Calculated properties

When Ag on Nb's site in Nb4N3 [I4/mmm] (the lowest of the inequivalent sites, rich limits set by the pure elements or spontaneous vacancies, ignoring other compounds) is calculated with PBEsol on r²SCAN geometries (remark: not checked against measurements), the heat of solution of bulk silver at the Nb-rich limit is 3.62 eV and the heat of solution of bulk silver at the N-rich limit is 1.59 eV. We ran PBE0-D3(BJ)/SMD//B3LYP-D4 on the aqueous cleavage of the Si-Si bond of SiF3-Si(OH)3 (a cluster model of silicon) by F⁻ (3 further explicit waters, etchant at 1 mol/L, associative path) (remark: this method missed its lab check; the change with temperature is unreliable) and found that its log10(k_Eyring/s⁻¹) per bond at 80 °C with 1 mol/L etchant is -3.2. When Sb randomly substituted for Al in NiAl (nickel monoaluminide) [Pm-3m, no. 221] (11.8 per 100 lattice sites, or 24% of the Al sites, atoms at rest, averaged over directions) is calculated with r²SCAN + Kubo-Greenwood on PBEsol geometries (remark: a cell changed shape, which a film might not allow), the residual (zero-temperature) resistivity is 32.8 μΩ cm and the residual resistivity per unit defect concentration is 2.8 μΩ cm per % of sites. We ran LC-ωPBE-D3(BJ)/SMD//B3LYP-D4 on the aqueous cleavage of the Ge-O bond of Ge(SiH3)3-OH (a cluster model of SiGe) by HCl (3 further explicit waters, etchant at 1 mol/L, its parts already together, associative path) (remark: this method missed its lab check) and found that its ΔG‡ at 25 °C (maximum rise in G from the reactants or any prior minimum) is 24.4 kJ mol⁻¹ and its log₁₀(k_TST/s⁻¹) per bond (25 °C, [preassociated etchant] = 1 M) is 8.5. When an ordered monolayer of the amine C10H6F17N (R-NH2 → RNH2*, R = 1H,1H,2H,2H-perfluorodecyl) on unmodified rhodium (111) (2.3 molecules per nm², 1 per cell) is calculated with r²SCAN+rVV10 on rev-vdW-DF2 geometries (remark: this kind of calculation missed its lab check; such changes were mostly too negative), the work function shift ΔΦ on coating is -1.22 eV. When Cu (copper) [Fm-3m, no. 225] (in shear on (111) along [1-10], other stresses relaxed) is calculated with DFT (PBEsol) (remark: the same calculation in r2SCAN missed its lab check), the ideal shear strength (first maximum of the true stress) is 2.98 GPa. We ran PBEsol on HSE06 geometries on an O vacancy with added N (charge +5; 0.4 Å into the amorphous In2O3 from the interface; nearest its centre are N at 0.0 Å, O at 1.2 Å and O at 1.3 Å) in a stack of amorphous HfO2 on amorphous In2O3 (remark: atoms' shifts narrowly missed their lab check; one small model of the interface; includes a wider rearrangement of the stack; an unsure alignment; atoms move off their sites; the passivant doesn't stay bonded at the defect; a lower structure may be missing) and found that its defect-induced O 1s BE shift in the initial-state approximation (one atom, 1.2 Å from the defect center) is 3.74 eV, its defect-induced O 1s BE shift in the initial-state approximation (one atom, 1.3 Å from the defect center) is 3.44 eV, its defect-induced O 1s BE shift in the initial-state approximation (one atom, 2.8 Å from the defect center) is 0.50 eV, its defect-induced In 3d BE shift in the initial-state approximation (one atom, 2.9 Å from the defect center) is 0.44 eV, its defect-induced O 1s BE shift in the initial-state approximation (one atom, 2.9 Å from the defect center) is 0.53 eV and its defect-induced O 1s BE shift in the initial-state approximation (one atom, 3.0 Å from the defect center) is 0.37 eV. We ran dielectric-dependent r²SCAN hybrid on r²SCAN geometries on Mo_Si at a 30° Si-core Shockley partial on the (0001) basal plane of SiC (silicon carbide) [P6₃mc, no. 186] (4H polytype, Burgers vector 1/3⟨1-100⟩, line along ⟨11-20⟩, glide plane (0001), core structure: glide set, with its core atoms paired along the line, one defect per 12.3 Å of line) (remark: the same calculation in r2SCAN missed its lab check in Si) and found that its binding energy to the dislocation in charge state 0 (positive = attractive) is 0.72 eV. We ran PBE0-D3(BJ)//ωB97X-D3(BJ) on the gas-phase dissociative ionization e⁻ + BMe2(Me-amd) → BMe(Me-amd) + CH3⁺ + 2 e⁻ (Me-amd: N,N'-dimethylacetamidinato) (remark: not checked against measurements) and found that its Eth (thermochemical, 0 K) is 13.31 eV. When an O atom (bonded to 1 In, 1 Ga and 1 Zn; to 1 In and 2 Zn without the defect; 3.52 Å from the defect) at interstitial H (charge -1; as a hydroxyl; nearest metals Zn at 2.3 Å, Zn at 2.4 Å, Ga at 2.6 Å, In at 2.6 Å and In at 3.0 Å) in amorphous In-Ga-Zn oxide (In:Ga:Zn = 1:3:2) is calculated with HSE06 on r²SCAN geometries (remark: such values missed their lab check; a learned potential made the glass; metals trap two of the electrons, and in HSE06 such forms are almost never as stable as charge +1), the C_Q(¹⁷O) is 3.70 MHz. When an Al vacancy in the near-interface region of Si₃N₄ on polar-face Al₀.₂₅Ga₀.₇₅N (3.2 Å into the Al0.25Ga0.75N from interface 1, the metal face, (0001), of Al0.25Ga0.75N against Si3N4, at a site bonded to 4 N) is calculated with TASK (remark: one site in one model; the defect moves or rebonds away from this site; a broken-symmetry spin state; the same calculation in HSE06 missed its lab check), the defect effective U parameter centered on charge state 0 is 0.66 eV. We ran LC-ωPBE-D3(BJ)/SMD//B3LYP-D4 on the aqueous cleavage of the Sn-O bond of Sn(CH3)(OH)2-OSn(OH)2CH3 (a cluster model of a tin-oxo resist) by H2O2 (keeping its O-O bond) (3 further explicit waters, etchant at 1 mol/L, a path on which the metal first binds the new group) (remark: this method missed its lab check; the change with temperature is unreliable; the metal has fewer neighbors than in many solids, so may react far more easily than its film; the metal may hold too few waters; ωB97M-V's barriers on metals are below measured ones; forms with a further bridge, which can be much lower, were left out) and found that its log10(k_Eyring/s⁻¹) per bond at 80 °C with 1 mol/L etchant is 10.5. We ran r2SCAN meta-GGA on the Hf_Si defect in WSi₂ (tungsten disilicide) [I4/mmm, no. 139] (rich limits set by the pure elements or spontaneous vacancies, ignoring other compounds) (remark: not checked against measurements; may not be converged with the cell's size) and found that its heat of solution of bulk hafnium at the W-rich limit is 1.51 eV and its heat of solution of bulk hafnium at the Si-rich limit is 1.98 eV. We ran DLPNO-CCSD(T)/CBS//B3LYP-D4 plus ωB97M-V/SMD solvation on the breaking of the Si-N bond by F⁻(aq) in silicon nitride modeled as the cluster SiF₃-NHSiH₃ (2 further explicit waters, etchant at 1 mol/L, associative path) (remark: this method missed its lab check; ωB97M-V's Si-N barriers are far below those from measured etch rates) and found that its ΔG‡ at 25 °C (maximum rise in G from the reactants or any prior minimum) is 61.6 kJ mol⁻¹ and its log10(k_Eyring/s⁻¹) per bond at 25 °C with 1 mol/L etchant is 2.0. When interstitial Mn in hexagonal La2O3 [P-3m1] is calculated with HSE06 hybrid DFT (remark: a lower state may be missing; a further charge may be stable; this method missed its lab check), the lower end of the stable charge-state range is -5 e. When hexagonal WSe₂ (2H, P63/mmc) with 6.25% Sb occupancy of the Se site (2.0×10²¹ Sb atoms/cm³) (bulk layered crystal, periodic array of neutral dopants, at the undoped r2SCAN+rVV10 lattice, no spin-orbit coupling) is calculated with TASK on r²SCAN+rVV10 geometries (remark: the same calculation in HSE06 missed its lab check), the computed Eg(charged) − Eg(neutral) for the undoped host with as many holes in jellium is 0.008 eV. When P_Si-P_Si in β-silicon nitride (net spin 1 μB at charge -1 and 0 μB at charge -2) is calculated with DD-r²SCAN + one-dimensional multiphonon theory with HSE06 coupling (remark: it has rearranged away from the named sites; one charge is never the lowest (negative U); such values missed their lab check badly, and real capture can be far faster), the direct multiphonon-emission cross section for conduction-band electron capture at 300 K, q = -1 is 6e-20 cm². We ran HSE06 ΔSCF on r²SCAN+rVV10 geometries on a surface Hf atom (bonded to 6 O, and to N of the adsorbate; 3.2 Å below the adsorbate-free surface's top heavy atom) beside intact adsorbed SiH3(NEt2) on amorphous HfO2 with 6.7 OH per nm² (coverage 0.84 per nm²) (remark: its lab check passed, but had no case like this; one small patch, and a learned potential made the glass; less sure for a transition metal in a compound) and found that its Hf 4f7/2 BE shift from the substrate signal is 0.34 eV. When v_Ge-B_Ge in zinc blende SiGe (an ordered alloy, net spin 0 μB at charge -1 and 1 μB at charge -2, in a metastable form at charge -1) is calculated with DD-r²SCAN (remark: the same atoms are lower as another defect; the spin is unsure; the pair isn't bound at some charges; other motions may carry the capture; such barriers missed their lab check, and real ones can be far lower), the nonradiative electron capture barrier in the Marcus approximation, charge state -1 before capture is 0.19 eV and the Marcus-theory energy barrier to hole capture, initial charge -2 is 0.30 eV. We ran HSE06 + one-dimensional multiphonon theory on the N_O defect in MgO (magnesium oxide) [Fm-3m, no. 225] (net spin 1 μB at charge 0 and 0 μB at charge -1) (remark: the carrier changes its orbital on the way; from an extrapolated curve; other routes probably dominate; such values missed their lab check badly, and real capture can be far faster) and found that its direct non-radiative multiphonon capture cross-section for holes at 300 K, defect initially in charge state -1 is 3.7e-16 cm², its direct non-radiative multiphonon capture cross-section for holes at 150 K, defect initially in charge state -1 is 4.8e-16 cm², its direct non-radiative multiphonon capture cross-section for holes at 450 K, defect initially in charge state -1 is 4.7e-16 cm², its Cp (300 K, direct multiphonon capture, defect charge q = -1 before capture) is 2.9e-09 cm³/s and its thermal activation energy of σp near 300 K, hole capture by the defect in charge state -1 is 0.01 eV. We ran r2SCAN meta-GGA on Sc_Ga-Be_Ga in α-gallium nitride (charge -1, atom: Be with 4 N at 1.79 to 1.88 Å, part of the defect) and found that its ground-state Bader charge of Be is 1.71 e. When a single Sb-for-Mo substitution in the uppermost atomic plane of Mo(100) is calculated with BEEF-vdW on rescaled rev-vdW-DF2 geometries (remark: the same calculation in rev-vdW-DF2 missed its lab check on pure metals), the substitutional impurity formation energy (μ_Sb set by gaseous SbH₃ minus 3/2 H₂, μ_Mo by bulk solid Mo) is -3.36 eV and the solute segregation energy (zero at the corresponding site 4.6 Å deep, negative where this site is more stable) is -3.15 eV. When an extra Co atom in phosphosilicate glass with one P to eight Si (charge +2, mean over cells' lowest sites) is calculated with r2SCAN meta-GGA (remark: this method missed its lab check; the glass is a bond-switching model), the nearest-neighbour distance from Co is 1.92 Å. When Cr on C's site in C [Fd-3m] (charge -1, 1 unpaired electron) is calculated with HSE06 hybrid DFT (remark: rough, as its electronic state depends on the k-points), the smallest eigenvalue of the on-site force-constant matrix of Cr is 40.2 eV/Å², the Cr self-force constant in the principal direction of intermediate stiffness is 40.2 eV/Å² and the Cr self-force constant along the stiffest principal axis is 44.1 eV/Å².